First-principles data

* Ti2Co2Pd (space group P4/mbm), (101) surface, 6.6 Å film: DFT-PBEsol DOS near EF (about ±0.2 eV) 0.904 states/eV per atom
* tetragonal LaYBC₂ (space group I4mm, #107): DFT-HSE06 DOS near EF (about ±0.2 eV) 0.250 states/eV per atom
* monoclinic NbFeS₅ (space group P2₁/m, #11), sheet, 1L nanosheet: rVV10 DOS near EF (about ±0.2 eV) 0.440 states/eV per atom, spin polarization around the Fermi energy -60.29 %, maximum local spin moment 1.433 μB
* Ti2CoNiSi2 (space group Pmc21), (010) surface, 13.8 Å film: DFT-r2SCAN DOS near EF (about ±0.2 eV) 0.726 states/eV per atom
* tetragonal Sc₄SiSe₃(100) surface (space group I4/mmm, #139), 10.8 Å thick layer: DFT-HSE06 DOS near EF (about ±0.2 eV) 0.304 states/eV per atom
* Ti₂NbGe₆, (001) film, t_film ≈ 14 Å, surface ∥ parent {0001}_hex, Hf replacing the outermost Ti: DFT-HSE06 DOS near EF (about ±0.2 eV) 0.393 states/eV per atom
* tetragonal Sc₂Sb (space group P4/nmm, #129): DFT-HSE06 DOS near EF (about ±0.2 eV) 0.694 states/eV per atom
* hexagonal Ti₆Bi₂P(10-10) surface (space group P-62m, #189), 12.5 Å thick layer: DFT-r2SCAN DOS near EF (about ±0.2 eV) 0.827 states/eV per atom